| Formula | System | Method | Remark | Distance from Cr to P (the 4 nearest P) [Å] | Stretching force constant between Cr and P (the 4 nearest P) [eV/Å²] |
|---|---|---|---|---|---|
| zinc-blende BP | Cr dopant on a B site, net charge -1 e | HSE06 | from a small supercell, whose images affect the defect strongly | 2.13 | 15.8 |